crystal, space group, system, functional, result
La2Ag2O5, C2/m, at 4 GPa, rev-vdW-DF2, electronic density of states near the Fermi level (within about 0.2 eV) 0.278 states/eV per atom
MgSc2Ta, "Cmmm, no. 65", -, BEEF-vdW, electronic density of states near the Fermi level (within about 0.2 eV) 1.199 states/eV per atom; average Fermi velocity 2.441 10⁵ m/s
Zr3Si5, "P-62m, no. 189", -, DFT (LDA), electronic density of states near the Fermi level (within about 0.2 eV) 0.528 states/eV per atom
NbIr3, Pm-3m, +1.5% biaxial strain in the (001) plane, LDA (VWN), electronic density of states near the Fermi level (within about 0.2 eV) 0.427 states/eV per atom; average Fermi velocity 5.862 10⁵ m/s
Ti2CuGe, "P4/mmm, no. 123", biaxially strained by +1% in the (001) plane, optPBE-vdW, electronic density of states near the Fermi level (within about 0.2 eV) 1.019 states/eV per atom; average Fermi velocity 2.376 10⁵ m/s; strain energy 1.020 meV/atom; average in-plane stress (σ_xx + σ_yy)/2 (tensile > 0) 1.037 GPa
InSnSb, P3m1, "+1.5% uniaxial strain along [0001], other dimensions held", DFT (PBEsol), electronic density of states near the Fermi level (within about 0.2 eV) 0.399 states/eV per atom; average Fermi velocity 8.861 10⁵ m/s
La2NiSn3, "Pmm2, no. 25", -, HSEsol, electronic density of states near the Fermi level (within about 0.2 eV) 0.337 states/eV per atom
RhPt5, Cmmm, -1.5% biaxial strain in the (010) plane, DFT (r2SCAN), electronic density of states near the Fermi level (within about 0.2 eV) 1.754 states/eV per atom; strain energy 6.390 meV/atom; average in-plane stress (σ_xx + σ_yy)/2 (tensile > 0) -4.874 GPa